We ran r2SCAN+U on a (0 1 0) slab of TiVO4 (C2/m) (TiVO4-terminated, with TiVO4 beneath) and found that its γ_surf is 0.95 J/m^2.
When Ca migration by the vacancy mechanism in YOF (R-3m) (rhombohedral, on Y's site, paired with a vacancy of Y, charge -4) is calculated with DFT-r2SCAN (remark: The guest and the vacancy have formal charges of one sign, so they may repel, and be kept together only by the definition), the 2D migration barrier in the (0 0 1) plane is 3.21 eV, the highest saddle-point energy for solute jumps is 2.91 eV and the 3D migration energy Em (upper bound) is 3.75 eV.